rev-vdW-DF2 gives SbBN2 (P-3m1, #164) a hole mass (harmonic mean over directions) of 0.593 m_e, a shear modulus (Hill average) of 35.99 GPa, a Young's modulus (Hill average) of 91.99 GPa, an elastic constant C11 of 359.9 GPa and an elastic constant C12 of 119.5 GPa.
LDA gives MnSn (P213, #198) (remark: doubtful: it includes the strain energy of another functional's geometry) a formation energy of 0.26 eV/atom.